Computed values

Calculations on HfTiZr$_2$O$_2$ in Pm, monoclinic with HISS+SOC yield an electronic density of states near the Fermi level (within about 0.4 eV) of 0.224 states/eV per atom and an energy of mixing ΔE$_{mix}$ (reference states: HfZrO and TiZrO, both in space group P3m1) of 8.852 meV per atom.
Calculations on Al$_3$GaP$_2$As$_2$ in I4/mmm, tetragonal with LDA yield an electronic density of states near the Fermi level (within about 0.4 eV) of 0.413 states/eV per atom.
With AM05, we obtain for In substituting for Pd (site 2 of 2) in PtPd3Te8 in P-3m1 (1 in 9) an electronic density of states near the Fermi level (within about 0.4 eV) of 0.451 states/eV per atom.
Calculations on gold substituting for copper in CoNiCuAl$_2$ in P3m1, trigonal (substitution level 1/6) with PBEsol yield an electronic density of states near the Fermi level (within about 0.4 eV) of 0.607 states/eV per atom.
Calculations on tantalum substituting for niobium in Sr$_3$Nb$_4$O$_{12}$ in Im$\bar{3}$, cubic (substitution level 1/8) with PBEsol yield an electronic density of states near the Fermi level (within about 0.4 eV) of 0.174 states/eV per atom.
With HSE06, we obtain for Mg5PdAl in P4/mmm an electronic density of states near the Fermi level (within about 0.4 eV) of 0.300 states/eV per atom.
With vdW-DF-C09, we obtain for zirconium substituting for niobium (site 3 of 3) in Nb$_5$Ru$_6$Pt in C2/m, monoclinic (substitution level 1/10) an electronic density of states near the Fermi level (within about 0.4 eV) of 0.739 states/eV per atom.
Calculations on ZrTi$_2$Pd$_5$ in Imm2, orthorhombic with HSE06 yield an electronic density of states near the Fermi level (within about 0.4 eV) of 0.466 states/eV per atom.
Calculations on MoW2VSe5Te3 in Pm with rev-vdW-DF2 yield an electronic density of states near the Fermi level (within about 0.4 eV) of 0.462 states/eV per atom and an energy of mixing ΔE$_{mix}$ (reference states: Mo$_3$VSe$_5$Te$_3$ and W$_3$VSe$_5$Te$_3$, both in space group Pm) of -2.439 meV per atom.
With PBEsol, we obtain for a neutral tellurium vacancy (site 2 of 2) in Rh$_2$Te in P31m, trigonal (supercell of 27 atoms) an electronic density of states near the Fermi level (within about 0.4 eV) of 0.868 states/eV per atom.
With r2SCAN, we obtain for Zr substituting for Ta in C15 TaV2 in Fd-3m (1 in 8) an electronic density of states near the Fermi level (within about 0.4 eV) of 1.404 states/eV per atom.
With r2SCAN+SOC, we obtain for MgTi$_2$Pd$_4$Zn in R$\bar{3}$m, rhombohedral an electronic density of states near the Fermi level (within about 0.4 eV) of 0.772 states/eV per atom.
Calculations on In substituting for Nb in FeNbF6 in Fm-3m (1 in 4) with PBEsol yield an electronic density of states near the Fermi level (within about 0.4 eV) of 0.485 states/eV per atom, a spin polarization ratio near the Fermi energy of -97.66 %, a net spin magnetic moment per cell of 14 Bohr magnetons and a maximum atom-resolved spin moment of 3.525 Bohr magnetons.
Calculations on Au$_{14}$CuGe in Amm2, orthorhombic with HSE06 yield an electronic density of states near the Fermi level (within about 0.4 eV) of 0.271 states/eV per atom.
With GFN1-xTB (tight binding), we obtain for InB$_5$P$_3$As$_3$ in Cm, monoclinic (remark: doubtful: it relaxed to a cell whose proportions differ from the given one's by over 8%) an electronic density of states near the Fermi level (within about 0.4 eV) of 0.227 states/eV per atom.
Calculations on BaIr$_2$ in P4$_3$32, cubic with HSE06 yield an electronic density of states near the Fermi level (within about 0.4 eV) of 0.516 states/eV per atom.
With r2SCAN, we obtain for Mn6GeGa in Amm2 an electronic density of states near the Fermi level (within about 0.4 eV) of 0.633 states/eV per atom, a spin polarization ratio near the Fermi energy of 14.78 % and a maximum atom-resolved spin moment of 2.759 Bohr magnetons.
Calculations on aluminum substituting for germanium in Ba$_4$Zn$_3$Ge in Pmm2, orthorhombic (substitution level 1/4) with r2SCAN yield an electronic density of states near the Fermi level (within about 0.4 eV) of 0.817 states/eV per atom.
With HSEsol, we obtain for a neutral arsenic antisite on the bismuth site in SrBiAs in Cmcm, orthorhombic (supercell of 30 atoms) (remark: doubtful: the cells may differ in a second way, such as a distortion that only some of them made, so their differences needn't come from the stated change) an electronic density of states near the Fermi level (within about 0.4 eV) of 0.296 states/eV per atom.
Calculations on Y substituting for La in SrLaIr in P3m1 (1 in 9) with rVV10 yield an electronic density of states near the Fermi level (within about 0.4 eV) of 0.511 states/eV per atom.
Calculations on Hf$_2$BN in P2$_1$/m, monoclinic with r2SCAN yield an electronic density of states near the Fermi level (within about 0.4 eV) of 0.268 states/eV per atom.
With LDA, we obtain for molybdenum substituting for tantalum in ScTaCr$_4$ in F$\bar{4}$3m, cubic (with 25% molybdenum) an electronic density of states near the Fermi level (within about 0.4 eV) of 0.652 states/eV per atom.
With MS-B86bl, we obtain for a neutral palladium antisite on the iron site in Fe$_{12}$PtPd$_3$ in Im$\bar{3}$m, cubic (supercell of 32 atoms) an electronic density of states near the Fermi level (within about 0.4 eV) of 0.887 states/eV per atom, a spin polarization ratio near the Fermi energy of -65.43 %, a net spin magnetic moment per cell of 67.7 Bohr magnetons and a maximum atom-resolved spin moment of 2.861 Bohr magnetons.
With vdW-DF-cx, we obtain for Ir$_8$AgPtCu$_2$ in Imm2, orthorhombic an electronic density of states near the Fermi level (within about 0.4 eV) of 1.233 states/eV per atom and an energy of mixing ΔE$_{mix}$ (reference states: Ir$_4$AgCu and Ir$_4$PtCu, both in space group Amm2) of -0.562 meV per atom.
With r2SCAN+SOC, we obtain for strontium substituting for barium in Ba$_2$Mg$_6$In in C2/m, monoclinic (substitution level 1/8) an electronic density of states near the Fermi level (within about 0.4 eV) of 0.560 states/eV per atom.
With LDA, we obtain for phosphorus substituting for oxygen (next to 2 Ru) in Ca$_2$Ru$_2$O$_7$ in I4$_1$/amd, tetragonal (substitution level 1/28) an electronic density of states near the Fermi level (within about 0.4 eV) of 0.580 states/eV per atom.
Calculations on Sr$_3$Pt$_4$Ga$_7$ in P$\bar{1}$, triclinic with HSE06 yield an electronic density of states near the Fermi level (within about 0.4 eV) of 0.344 states/eV per atom.
Calculations on bromine substituting for selenium in Cu$_3$AsSe$_4$ in P$\bar{4}$3m, cubic (substitution level 1/16) with LDA yield an electronic density of states near the Fermi level (within about 0.4 eV) of 0.477 states/eV per atom.
With TM, we obtain for HfZr$_2$TiN$_4$ in I$\bar{4}$m2, tetragonal an electronic density of states near the Fermi level (within about 0.4 eV) of 0.398 states/eV per atom.
With HSE06, we obtain for TaNbC2 in R3m an electronic density of states near the Fermi level (within about 0.4 eV) of 0.273 states/eV per atom.
With HISS, we obtain for a neutral S vacancy (site 2 of 4) in Sc5S7 in C2/m (36-atom cell) an electronic density of states near the Fermi level (within about 0.4 eV) of 0.177 states/eV per atom.
Calculations on Fe substituting for Ru in BaRu4Sb12 in Im-3 (1 in 8) with r2SCAN yield an electronic density of states near the Fermi level (within about 0.4 eV) of 0.453 states/eV per atom, a spin polarization ratio near the Fermi energy of -5.78 %, a net spin magnetic moment per cell of 2.169 Bohr magnetons and a maximum atom-resolved spin moment of 2.492 Bohr magnetons.